Calculated properties

HSE06 run on Ba16HgPt7O24 (P-1, No. 2), spin polarization neglected finished: crystal density = 8.08 g/cm³